optB88-vdW run on CaVB4 [P6/mmm], niobium substituting for vanadium (Nb_V), substituted fraction x = 1/4 finished: density of electronic states g(E) within roughly 0.4 eV on either side of the Fermi level = 0.330 states/eV per atom
OFR2 run on Ti2V3Fe [R-3m], niobium substituting for titanium (Nb_Ti), 25% Nb-doped finished: density of electronic states g(E) within roughly 0.4 eV on either side of the Fermi level = 0.834 states/eV per atom
r2SCAN run on Y2ZnAl [Amm2], neutral zinc antisite on the aluminum site (Zn_Al), 24-site supercell finished: density of electronic states g(E) within roughly 0.4 eV on either side of the Fermi level = 0.912 states/eV per atom
HSE06 run on PtPd3 [P-6m2], gold substituting for platinum (Au_Pt), 11.1% Au-doped finished: density of electronic states g(E) within roughly 0.4 eV on either side of the Fermi level = 1.283 states/eV per atom